[DFT (PBEsol)] ZrPtS2Se2, Cl substituting for Se (next to 1 Pt and 2 Zr) in a sheet, 12.5% Cl (remark: doubtful): WF = 5.87 eV
[DFT (PBE)] ordered Mg0.25Cd0.25Zn0.5O [Amm2], (010) facet, 11.8 Å film: WF = 5.43 eV